1. α-cristobalite SiO2(101) with 4.9 single silanols per nm², band of the Mo-O stretch of O bonded to Mo and Si (mixed with the Si-O stretch of O bonded to Mo and Si; one mode per cell) at the reacting site before the step O-MoCl4* + AlMe3 → O-MoMeCl3* + AlMe2Cl (earlier: MoCl5 binds at O-H and loses Cl as HCl), 1.6 nm² cell: r²SCAN+rVV10 (remark: not checked against measurements) infrared intensity (per cell, field normal to the surface) 370 km/mol